DFT results

r2SCAN+rVV10 run on monoclinic HfSnPt₂Se₈ (P2/m, monoclinic), +1.5% equibiaxial strain in (001) finished: distance from Sn to its farthest first-shell neighbor = 2.716 angstrom, strain perpendicular to the (001) plane = -1.781 %
r2SCAN+D3(BJ) run on monoclinic Hf₂Ti₂SnS₁₀ (C2/m, monoclinic), 6 GPa finished: distance from Sn to its farthest first-shell neighbor = 2.549 angstrom, relative change in volume ΔV/V_0 = -10.87 %
DFT-r2SCAN run on Cu4SnGeTe6 (Cm), +1% uniaxial strain along [010] finished: distance from Sn to its farthest first-shell neighbor = 2.862 angstrom, average strain perpendicular to the loading direction = -0.282 %
r2SCAN+D3(BJ) run on monoclinic ordered SnS₁.₅Se₀.₅ (C2/m, monoclinic), -1% equibiaxial strain in (001) finished: distance from Sn to its farthest first-shell neighbor = 2.686 angstrom, strain perpendicular to the (001) plane = 0.913 %
r2SCAN+rVV10 run on orthorhombic PbSnS₂ (Amm2, orthorhombic), +2% equibiaxial strain in (001) finished: distance from Sn to its farthest first-shell neighbor = 2.517 angstrom, strain perpendicular to the (001) plane = -0.849 %
DFT-r2SCAN run on monoclinic PdAuAg₂Sn₆ (P2, monoclinic), +1.6% strain applied along the [100] axis (remark: doubtful) finished: distance from Sn to its farthest first-shell neighbor = 3.517 angstrom
DFT-r2SCAN run on monoclinic Sn₆Ge₇Pb₃ (Pm, monoclinic), 1 GPa finished: distance from Sn to its farthest first-shell neighbor = 2.842 angstrom, relative change in volume ΔV/V_0 = -2.027 %
DFT-r2SCAN run on monoclinic Ta₂SnO₆ (C2/m, monoclinic), -2.4% equibiaxial strain in (001) finished: distance from Sn to its farthest first-shell neighbor = 2.481 angstrom, strain perpendicular to the (001) plane = 2.430 %